Calculated properties

[r²SCAN+rVV10] polar orthorhombic HfO₂ (space group 29) with cation-site Mg at 6.25% and compensating O vacancies on 3.12% of the O sublattice, polar-phase (111) in-plane lattice, ε∥ = -2%, this phase in its lowest-energy epitaxial orientation, single quasirandom Hf₃₀Mg₂O₆₂ supercell: effective number of nearest neighbors of Mg = 5.4, mean bond length around Mg = 2.071 Å, effective number of nearest neighbors of Hf = 6.6, mean bond length around Hf = 2.112 Å, effective number of nearest neighbors of O = 3.4, mean bond length around O = 2.109 Å
[r²SCAN+rVV10] polar orthorhombic (Pca21) HfO₂ with Mg on 3.12% of the cation sites and W on 3.12% of the cation sites, cell and ions relaxed to zero stress, single Hf₃₀MgWO₆₄ SQS cell: effective number of nearest neighbors of Mg = 6.3, mean bond length around Mg = 2.158 Å, effective number of nearest neighbors of Hf = 6.7, mean bond length around Hf = 2.128 Å, effective number of nearest neighbors of W = 6.4, mean bond length around W = 1.973 Å